* amorphous InGaZnO4 (cooled at 3 K/ps), In atom (bonded to 6 O; 3.24 Å from the defect) at interstitial H (charge -1; as H on metal; nearest metals In at 1.8 Å, Ga at 2.7 Å, Zn at 2.9 Å, Ga at 2.9 Å and In at 2.9 Å): LAK on r²SCAN geometries (remark: such values missed their lab check, which had only other elements; a learned potential made the glass; usually not the lowest form at this charge; includes a lasting rearrangement of the glass) nuclear quadrupole interaction constant C_Q(¹¹⁵In) 217 MHz